Computed values

HSE06 hybrid DFT predicts that Cu5Sc6Mg (space group No. 65) (remark: doubtful: it includes the strain energy of another functional's geometry) has a heat of formation of -0.21 eV/atom.
SevenNet-l3i5+D3(BJ) (machine-learned potential) gives Bi3Ca8AsO2 (space group No. 38) a heat of formation of -1.63 eV/atom.
DFT (PBEsol) predicts that CdHg2Mg2S4Se (space group Imm2) has a heat of formation of -0.66 eV/atom.
vdW-DF2 predicts that InCoSc2 (space group No. 123) (remark: doubtful: it includes the strain energy of another functional's geometry) has a heat of formation of -0.38 eV/atom.